DFT results

## InGaZnO4 (amorphous), Zn atom (neighbours O at 1.95, 2.02, 2.04 and 2.24 Å; H at 1.82 Å; nearest metal In at 2.93 Å; 1.82 Å from the defect) at an O vacancy holding two H (charge 0; as two H on metals; the missing O was bonded to 2 In, 1 Ga and 1 Zn; nearest metals In at 2.1 Å, Zn at 2.2 Å, Ga at 2.3 Å, In at 2.6 Å and Zn at 3.0 Å)
r2SCAN ΔSCF results
remark: not checked against measurements; a learned potential made the glass
Zn 2p chemical shift in binding energy, referenced to the average of all Zn sites in the defect-free film: -0.40 eV

## amorphous In-Ga-Zn oxide (In:Ga:Zn = 1:1:2), Zn atom (neighbours O at 1.92, 1.97 and 2.04 Å; H at 1.67 Å; nearest metal In at 3.07 Å; 1.67 Å from the defect) at an O vacancy holding one H (charge -1; as H on metal; the missing O was bonded to 3 In and 1 Zn; nearest metals Zn at 1.9 Å, In at 2.2 Å, In at 2.6 Å, In at 3.1 Å and Zn at 3.7 Å)
HSE06 ΔSCF on r2SCAN geometries results
remark: not checked against measurements; a learned potential made the glass; metals trap two of the electrons, and in HSE06 such forms are almost never as stable as charge +1; includes a lasting rearrangement of the glass; without the cell's charged background, about 0.2 eV higher per unit of positive charge
Zn 2p chemical shift in binding energy, referenced to the average of all Zn sites in the defect-free film: 0.34 eV

## OZn, pair made of a Cu-for-Zn substitution and an interstitial H atom, charge 0, atom: Zn with 4 O at 1.96 to 1.99 Å and 1 Cu at 2.67 Å, 2.7 Å from the defect
r2SCAN ΔSCF results
remark: such values missed their lab check, which had only other elements
change in zinc 2p binding energy from its perfect-crystal value: 0.00 eV
initial-state component of the zinc 2p XPS chemical shift, referenced to the defect-free host: 0.09 eV
core-hole screening component of the zinc 2p XPS chemical shift vs. the defect-free crystal: -0.09 eV

## amorphous 2:1:1 indium-gallium-zinc oxide, Zn atom (with a share of the trapped electrons; neighbours O at 1.93, 1.95 and 2.13 Å; nearest metal In at 2.64 Å; 1.68 Å from the defect) at an O vacancy (charge 0; the missing O was bonded to 3 In and 1 Zn; nearest metals Zn at 1.7 Å, In at 2.1 Å, In at 2.1 Å, In at 2.6 Å and In at 3.5 Å)
HSE06 ΔSCF on r2SCAN geometries results
remark: not checked against measurements; a learned potential made the glass
Zn 2p chemical shift in binding energy, referenced to the average of all Zn sites in the defect-free film: -0.02 eV